When the neutral gallium vacancy (V_{Ga}) (next to 1 Ga and 3 Se) in ordered GaTe0.5Se0.5 (space group P-6m2) (supercell of 32 atoms) is calculated with HSE06+D3(BJ) (remark: doubtful), the net spin moment of the cell is 0.500 μB and the largest spin moment on one atom is 0.049 μB.
When InGa3N2Sb2 (space group Cm) is calculated with r2SCAN, the energy of formation is -0.01 eV/atom.
When the RhIn2(111) surface (space group Fm-3m) (10.9-Å-thick slab) is calculated with r2SCAN+SOC, the work function is 4.14 eV.
When K4LiAg3Se4 (space group I-42m) is calculated with HSE06, the theoretical band gap is 1.86 eV.
When Hg4Zn2Se3Te3 (space group Pm) is calculated with r2SCAN, the lattice constant a is 7.613 Å, the lattice constant b is 4.379 Å and the lattice constant c is 10.80 Å.
We ran vdW-DF-C09 on TaW3S4Se4 (space group Cm) and found that its density of states within about 0.4 eV of the Fermi level is 0.270 states/eV per atom.
When Sc2ZrAlC (space group P4/mmm) is calculated with PBEsol, the elastic constant C33 is 302.0 GPa, the elastic constant C44 is 82.58 GPa, the Poisson's ratio (Hill average) is 0.189, the longitudinal speed of sound in a polycrystal is 7.725 km/s, the transverse speed of sound in a polycrystal is 4.783 km/s and the elastic Debye temperature is 601.3 K.
We ran revTPSS on the neutral rhodium vacancy (V_{Rh}) in TaRhNi4 (space group F-43m) (supercell of 24 atoms) and found that its density of states within about 0.4 eV of the Fermi level is 1.082 states/eV per atom.
When the Ti4C(10-11) surface (space group R-3m) (5.1-Å-thick slab) is calculated with vdW-DF-cx, the theoretical band gap is 0.00 eV.
We ran r2SCAN on a nickel dopant on a palladium site (Ni_{Pd}) (site 1 of 2) in Pd2In (space group Pnma) (1 in every 16 substituted) and found that its lattice constant a is 5.622 Å, its lattice constant b is 4.225 Å, its lattice constant c is 8.257 Å, its mean distance from the doped site to its 12 nearest neighbours is 2.828 Å and its change in volume per atom is -1.046 %.
We ran r2SCAN on Ga4Al4ON7 (space group R3m) (intermediate pair) (remark: doubtful) and found that its interaction energy of the pair (negative for attraction) is 0.331 eV.
When the Ti4SnBiN2(11-20) surface (space group P-6m2) (6.4-Å-thick slab) is calculated with AM05, the work function is 3.34 eV.
When a 2D sheet of ordered MoSe0.5S1.5 (space group Pm) (3L) is calculated with rev-vdW-DF2 (remark: doubtful), the ionization energy is 5.87 eV.
When an aluminum dopant on an indium site (Al_{In}) (12-fold site) in BaPt4In6 (space group P-6m2) (1 in every 18 substituted) is calculated with r2SCAN+SOC (remark: doubtful: it includes the strain energy of another functional's geometry), the substitution energy is -0.16 eV.
When neutral hydrogen at an interstitial site (H_{i}) in YRhGe (space group Pnma) (pure-element reservoirs, 24-atom supercell) is calculated with HSE06 (remark: doubtful: it includes the strain energy of another functional's geometry), the defect formation energy is -0.15 eV.
We ran r2SCAN+SOC on Ca4RhAu3 (space group R-3m) and found that its density of states within about 0.4 eV of the Fermi level is 0.465 states/eV per atom.
When the Ti2Nb(001) surface (space group I4/mmm) (4.4-Å-thick slab) is calculated with mTASK, the theoretical band gap is 0.00 eV. When bulk Ti2Nb (phase not stated) is measured, the band gap is 0 eV (a metal, no gap).
When the (010) surface of IrPtGe2 (space group P21/m) (3.7 Å film) is calculated with v2-sregTM, the density of states within about 0.2 eV of the Fermi level is 0.626 states/eV per atom.
We ran HSE06 on MnNi5 (space group P-62m) and found that its theoretical band gap is 0.00 eV.
When the (110) surface of OsAl (space group Pm-3m) (10.6 Å film) is calculated with r2SCAN+rVV10, the theoretical band gap is 0.00 eV. Experimentally, bulk OsAl (Pm-3m) has a band gap of 0 eV (a metal, no gap).
When a neutral cadmium antisite on the zinc site (Cd_{Zn}) in Cd2Hg3ZnS6 (space group P3m1) (pure-element reservoirs, 48-atom supercell) is calculated with vdW-DF-cx (remark: doubtful: it includes the strain energy of another functional's geometry), the defect formation energy is 0.06 eV.
We ran r2SCAN on a neutral gallium antisite on the silicon site (Ga_{Si}) in RuCoGaSi (space group F-43m) (supercell of 32 atoms) and found that its mean outward shift of the defect site's first shell of neighbours is 0.051 Å and its largest shift of a host atom is 0.054 Å.
When an arsenic dopant on a phosphorus site (As_{P}) in RbAlPH (space group P6_3mc) (1 in every 18 substituted) is calculated with r2SCAN, the substitution energy is 0.07 eV.
We ran PET-OMat-S (machine-learned potential) on WNi4 (space group C2/m) (remark: doubtful) and found that its bulk modulus is 206 GPa.
We ran r2SCAN on a neutral Fe vacancy (site 1 of 2) in ZnFePO5 (space group P-1) (32-atom cell) and found that its net spin moment of the cell is 4 μB and its largest spin moment on one atom is 3.279 μB.
When LaIrZn (space group Imma) is calculated with PBEsol, the bulk modulus is 110 GPa.
We ran PBEsol on the YTi2Ru3(110) surface (space group P4/mmm) (8.8-Å-thick slab) and found that its surface energy is 2.17 J/m2.
When a neutral indium antisite on the gold site (In_{Au}) in Ni2AuIn (space group P4/mmm) (supercell of 32 atoms) is calculated with r2SCAN (remark: doubtful: the average over energy may be far from the value at the Fermi level itself, and can even change the other way), the density of states within about 0.4 eV of the Fermi level is 0.431 states/eV per atom.
When the Ta3Ni4(100) surface (space group I4/mmm) (7.8-Å-thick slab) is calculated with PBEsol, the surface energy is 3.16 J/m2.
When the neutral lead vacancy (V_{Pb}) (site 2 of 2) in MgPb3S4 (space group R-3m) (pure-element reservoirs, 32-atom supercell) is calculated with WC (remark: doubtful: it includes the strain energy of another functional's geometry), the defect formation energy is 2.40 eV.
We ran r2SCAN on the PdNiCuIn2(11-20) surface (space group P3m1) (6.4-Å-thick slab) and found that its surface energy is 1.11 J/m2.
When a sheet of GeGaSbSe is calculated with PBEsol (remark: doubtful), the electron affinity is 4.24 eV.